Simulation summary

With r2SCAN+rVV10, we obtain for Cs24 O7 Te4 in Pm, #6 a theoretical E_gap of 0.00 eV.
Calculations on an interstitial hydrogen atom in Cu1 Hg1 In1 Mg1 S4 in I-4, #82 with a hydrogen-like model (on r2SCAN's band mass) (remark: a hydrogen-like estimate) yield a donor depth below Ec of 0.02 eV and a depth of the defect's deepest level from the nearer band edge of 0.02 eV.
Calculations on Ba6 Co1 Pd24 Y6 Zn8 in Pm-3m, #221 with r2SCAN yield a calculated density of 8.29 g/cc, an energy relative to the most stable decomposition products of 58 meV atom⁻¹, a cohesion energy of 4.05 eV atom⁻¹ and a DOS at EF of 0.29 per eV per atom.
Calculations on Os1 Re8 W6 in P4_2/mnm, #136 with r2SCAN yield a calculated density of 20.14 g/cc, a cohesion energy of 7.72 eV atom⁻¹ and a DOS at EF of 0.573 per eV per atom.
With r2SCAN, we obtain for a (0001)-oriented Ge1 Hf2 Te2 surface in R-3m, #166 a surface energy γ of 0.06 J m⁻².
Calculations on Hg2SnSe4 in I-4 with r2SCAN+rVV10 yield an E_f of -0.32 eV atom⁻¹.
With r2SCAN+rVV10, we obtain for Ag1 Ba8 F8 Li3 Na4 Te8 in P-42m, #111 an E_f of -2.52 eV atom⁻¹.
With r2SCAN0, we obtain for ZnPd7BrF15 in P1 a theoretical E_gap of 4.03 eV.
Calculations on Bi2 Mg1 O4 in P2_1/c, #14 with r2SCAN+rVV10 yield a K0 of 47 GPa.
Calculations on Ba1 In1 O3 in Pm-3m, #221 with r2SCAN yield an E_f of -1.99 eV atom⁻¹.
Calculations on Ba9 Ge3 N10 in P6_3/m, #176 with r2SCAN yield a cell volume per atom of 21.9 Å³/atom.
Calculations on La1 Ni1 Zn1 in P-62m, #189 with r2SCAN yield a net magnetization of 0.00 μB/atom.